With r2SCAN on r2SCAN+rVV10 geometries, we obtain for a surface Al atom (bonded to 3 O, and to N of the adsorbate; 0.4 Å above the adsorbate-free surface's top heavy atom) beside reacted trisilylamine (split into H8NSi3 (on Al and O) and H (on Al)) on bare, unpassivated (0001) surface of the α polymorph of Al$_{2}$O$_{3}$ (surface coverage 0.73 nm⁻²) (remark: other products may be lower) a Bader effective charge of aluminum in the ground state of 2.47 e and a Bader charge of Al with the core hole (hole charge included) of 2.90 e.